Calculated properties

crystal, symmetry, theory, result
Cu₂MgSiSe₂S₂, "C2, no. 5", r²SCAN+rVV10, average volume per atom 20 Å³/atom
Zr₃Ta₂C₅, "R-3m, no. 166", DFT (r2SCAN), calculated energy band gap 0.0 eV